First-principles data

We ran LAK on r²SCAN geometries on an In atom (bonded to 5 O and 1 H; to 6 O without the defect; 2.00 Å from the defect) at an O vacancy holding one H (charge -1; as H on metal; the missing O was bonded to 1 In, 1 Ga and 2 Zn; nearest metals Zn at 1.9 Å, Zn at 2.0 Å, Ga at 2.2 Å, In at 2.2 Å and Ga at 3.4 Å) in a-InGaZnO (In:Ga:Zn = 1:4:1) (remark: such values missed their lab check, which had only other elements; a learned potential made the glass; metals trap two of the electrons, and in HSE06 such forms are almost never as stable as charge +1; includes a lasting rearrangement of the glass) and found that its C_Q (e²qQ/h) of ¹¹⁵In is 244 MHz. When an In atom (bonded to 6 O; to 7 O without the defect; 2.50 Å from the defect) at interstitial H (charge -1; as a hydroxyl; nearest metals In at 2.4 Å, In at 2.5 Å, In at 2.5 Å, In at 2.6 Å and Ga at 3.0 Å) in a-In-Ga-O (cation ratio In:Ga = 2:1) is calculated with HSE06 on r²SCAN geometries (remark: such values missed their lab check, which had only other elements; a learned potential made the glass; metals trap two of the electrons, and in HSE06 such forms are almost never as stable as charge +1; includes a lasting rearrangement of the glass), the C_Q (e²qQ/h) of ¹¹⁵In is 171 MHz. When an In atom (bonded to 5 O; 3.38 Å from the defect) at an O vacancy (charge +2; the missing O was bonded to 4 In; nearest metals In at 2.3 Å, In at 2.5 Å, In at 2.6 Å, Zn at 3.2 Å and In at 3.4 Å) in a-InGaZnO (In:Ga:Zn = 4:2:3) is calculated with LAK on r²SCAN geometries (remark: such values missed their lab check, which had only other elements; a learned potential made the glass; the sign means little, as η is near 1), the C_Q (e²qQ/h) of ¹¹⁵In is -351 MHz. When an In atom (bonded to 5 O at 2.05 to 2.19 Å) in amorphous In-Zn oxide (In:Zn = 2:1) (defect-free, quenched sample 7) is calculated with HSE06 on r²SCAN geometries (remark: such values missed their lab check, which had only other elements; a learned potential made the glass; the sign means little, as η is near 1), the C_Q (e²qQ/h) of ¹¹⁵In is 204 MHz. When an In atom (bonded to 5 O; 3.64 Å from the defect) at an O vacancy with one H 2.4 Å away (charge -1; as H on metal; the missing O was bonded to 1 In and 2 Ga; the metals nearest to the vacant site are Ga at 1.3 Å, In at 1.9 Å, Ga at 2.2 Å, Ga at 3.6 Å and In at 3.6 Å) in amorphous In-Ga oxide (In:Ga = 1:1) is calculated with LAK on r²SCAN geometries (remark: such values missed their lab check, which had only other elements; a learned potential made the glass; metals trap two of the electrons, and in HSE06 such forms are almost never as stable as charge +1), the C_Q (e²qQ/h) of ¹¹⁵In is -225 MHz. When an In atom (bonded to 5 O; to 6 O without the defect; 3.89 Å from the defect) at an O vacancy with one H 2.8 Å away (charge -1; as H on metal; the missing O was bonded to 4 In; the metals nearest to the vacant site are In at 1.7 Å, In at 2.0 Å, In at 2.2 Å, In at 2.4 Å and Ga at 3.4 Å) in a-InGaZnO (In:Ga:Zn = 3:2:1) is calculated with r2SCAN (remark: such values missed their lab check, which had only other elements; a learned potential made the glass; it may ionize in a larger cell; metals trap two of the electrons, and in HSE06 such forms are almost never as stable as charge +1), the C_Q (e²qQ/h) of ¹¹⁵In is 282 MHz and the quadrupolar asymmetry parameter ηQ is 0.20. We ran LAK on r²SCAN geometries on an In atom (bonded to 5 O; to 6 O without the defect; 2.62 Å from the defect) at an O vacancy holding one H (charge +1; as H on metal; the missing O was bonded to 4 In; nearest metals In at 2.1 Å, In at 2.2 Å, In at 2.6 Å, In at 2.6 Å and In at 3.7 Å) in a-InGaZnO (In:Ga:Zn = 3:1:1) (remark: such values missed their lab check, which had only other elements; a learned potential made the glass) and found that its C_Q (e²qQ/h) of ¹¹⁵In is -197 MHz. When an In atom (bonded to 5 O at 2.10 to 2.20 Å) in a-InGaZnO₄ (cooling rate 3 K/ps) (defect-free, quenched sample 6) is calculated with r2SCAN (remark: such values missed their lab check, which had only other elements; a learned potential made the glass), the C_Q (e²qQ/h) of ¹¹⁵In is 163 MHz and the quadrupolar asymmetry parameter ηQ is 0.69. When an In atom (bonded to 6 O at 2.05 to 2.43 Å) in a-InGaZnO (In:Ga:Zn = 2:1:2) (defect-free, quenched sample 6) is calculated with HSE06 on r²SCAN geometries (remark: such values missed their lab check, which had only other elements; a learned potential made the glass), the C_Q (e²qQ/h) of ¹¹⁵In is -325 MHz. When an In atom (bonded to 4 O; to 5 O without the defect; 3.33 Å from the defect) at interstitial H (charge -1; as a hydroxyl; nearest metals In at 2.5 Å, In at 2.7 Å, In at 2.8 Å, In at 3.2 Å and In at 3.3 Å) in a-InGaZnO (In:Ga:Zn = 4:1:1) is calculated with LAK on r²SCAN geometries (remark: such values missed their lab check, which had only other elements; a learned potential made the glass; metals trap two of the electrons, and in HSE06 such forms are almost never as stable as charge +1; includes a lasting rearrangement of the glass), the C_Q (e²qQ/h) of ¹¹⁵In is -248 MHz. When an In atom (bonded to 5 O at 2.05 to 2.41 Å) in amorphous In-Ga-Zn oxide (In:Ga:Zn = 2:3:1) (defect-free, quenched sample 4) is calculated with HSE06 on r²SCAN geometries (remark: such values missed their lab check, which had only other elements; a learned potential made the glass; the sign means little, as η is near 1), the C_Q (e²qQ/h) of ¹¹⁵In is -275 MHz. We ran HSE06 on r²SCAN geometries on an In atom (bonded to 6 O at 2.12 to 2.42 Å) in In₂O₃ (amorphous) (defect-free, quenched sample 6) (remark: such values missed their lab check, which had only other elements; a learned potential made the glass) and found that its C_Q (e²qQ/h) of ¹¹⁵In is 162 MHz. We ran r2SCAN on an In atom (bonded to 4 O and 1 H; to 5 O without the defect; 1.95 Å from the defect) at an O vacancy holding one H (charge +1; as H on metal; the missing O was bonded to 2 In and 1 Ga; nearest metals In at 1.9 Å, In at 2.1 Å, Ga at 2.8 Å, Zn at 3.3 Å and Ga at 3.4 Å) in a-InGaZnO (In:Ga:Zn = 1:3:2) (remark: such values missed their lab check, which had only other elements; a learned potential made the glass) and found that its C_Q (e²qQ/h) of ¹¹⁵In is 302 MHz and its quadrupolar asymmetry parameter ηQ is 0.85. When an In atom (bonded to 5 O; 3.61 Å from the defect) at interstitial H (charge -1; as H on metal; nearest metals Ga at 1.7 Å, In at 1.9 Å, Zn at 2.8 Å, Zn at 2.9 Å and Zn at 3.2 Å) in a-InGaZnO (In:Ga:Zn = 1:1:2) is calculated with r2SCAN (remark: such values missed their lab check, which had only other elements; a learned potential made the glass; usually not the lowest form at this charge), the C_Q (e²qQ/h) of ¹¹⁵In is -228 MHz and the quadrupolar asymmetry parameter ηQ is 0.72. We ran HSE06 on r²SCAN geometries on an In atom (bonded to 5 O and 1 H; to 5 O without the defect; 2.03 Å from the defect) at interstitial H (charge -1; as H on metal; nearest metals In at 1.9 Å, In at 2.0 Å, Ga at 2.7 Å, In at 3.2 Å and In at 3.2 Å) in a-In-Ga-O (cation ratio In:Ga = 3:1) (remark: such values missed their lab check, which had only other elements; a learned potential made the glass; usually not the lowest form at this charge; includes a lasting rearrangement of the glass) and found that its C_Q (e²qQ/h) of ¹¹⁵In is -266 MHz. When an In atom (neighbours O at 2.12, 2.14, 2.18 and 2.20 Å; H at 1.84 Å; nearest metal Zn at 3.24 Å; 1.84 Å from the defect) at an O vacancy holding two H (charge 0; as two H on metals; the missing O was bonded to 3 In and 1 Zn; nearest metals Zn at 2.3 Å, In at 2.3 Å, In at 2.4 Å, In at 2.5 Å and In at 3.0 Å) in a-InGaZnO (In:Ga:Zn = 1:3:6) is calculated with r2SCAN (remark: such values missed their lab check, which had only other elements; a learned potential made the glass), the C_Q (e²qQ/h) of ¹¹⁵In is -202 MHz and the quadrupolar asymmetry parameter ηQ is 0.69.